Calculations on a lead substitutional on aluminum (3-fold site) in D011 nickel trialuminide (1 in every 24 substituted) with r2SCAN yield a density of states within about 0.4 eV of the Fermi level of 0.268 states/eV per atom.
Calculations on a 2D form of InGa₂Te₃ [C2/m] (2L) with HSE06+D3 yield an electron affinity of 3.48 eV.
Calculations on a (0001)-cut slab of Ru₂IrO₆ (roughly 8 Å in thickness, a {111} face of the cubic parent, outermost oxygen substituted with selenium) with HSE06 yield a calculated band gap of 0.00 eV.
Calculations on the (001) surface of SrRh2As2 [P21/c] (8.4 Å film) with PBEsol yield a surface energy of 0.92 J/m².
With HSEsol, we obtain for VSnS₄(110) surface [Imma] (thickness t = 4.9 Å) (remark: doubtful) a calculated band gap of 0.83 eV.
Calculations on the (100) surface of La4Pd2Ag5 [P2/m] (14.8 Å film) with HISS (remark: doubtful: it includes the strain energy of another functional's geometry) yield a surface energy of 0.85 J/m².
Calculations on HfSe₄ [P4/mcc] with r2SCAN yield a bulk modulus of 44 GPa.
With MACE-MPA-0 (machine-learned potential), we obtain for a neutral zirconium-on-magnesium antisite in MgZr₃N [Pmmm] (relative to the pure elements, supercell of 30 atoms) a formation energy of 0.02 eV.
Calculations on Ca₃Bi₃As₂PSe₂S [P1] with AM05 yield an electron effective mass of 2.24 electron masses.
Calculations on a chlorine substitutional on selenium (site 2 of 3) in InGa₃TeSe₃ [P3m1] (1 in every 12 substituted) with SevenNet-l3i5+D3(BJ) (machine-learned potential) yield a substitution energy of -0.07 eV.
With PBEsol, we obtain for a neutral sulfur vacancy in MgCdS₂ [P-4m2] (relative to the pure elements, supercell of 32 atoms) a formation energy of 3.17 eV.
Calculations on Cs₂Ga₂As₂O(110) surface [C2/m] (thickness t = 3.8 Å) with r2SCAN yield an ionization energy of 3.22 eV.